Simulation summary

According to PBE, YSc$_2$N$_3$ (space group C2/m) (+0.5% isotropic strain within the (001) plane) has an energy difference ΔE with respect to the unstrained lattice of 0.824 meV/atom and an average in-plane normal stress (+ tensile, − compressive) of 2.058 GPa.